Computed values

crystal  system  functional  remark  bond length Si-Si [Å]  shortest bond length Si-Ge [Å]  longest bond length Si-Ge [Å]  bond length Si-Cl (to the adsorbate) [Å]
clean p(2×2)-reconstructed Si$_{0.5}$Ge$_{0.5}$(100) surface with asymmetric dimers  surface Si atom (bonded to Si and 2 Ge, and to Cl of the adsorbate; 0.6 Å below the adsorbate-free surface's top heavy atom) beside intact adsorbed AlCl3, θ = 0.82 nm⁻²  r²SCAN+rVV10  one random arrangement of the alloy  2.35  2.42  2.52  2.27